Calculated properties

Crystal; Symmetry; Theory; Remark; Energy of mixing from Pt8Au and Cu8Au in the Immm structure [meV/atom]
Cu7PtAu; Imm2, #44; BEEF-vdW; doubtful: it includes the strain energy of another functional's geometry; -63.60